Simulation summary

1. RhAuBi4 in P4/mmm: r²SCAN+rVV10 incompressibility 86 GPa
2. orthorhombic copper(II) niobate: r²SCAN incompressibility 132 GPa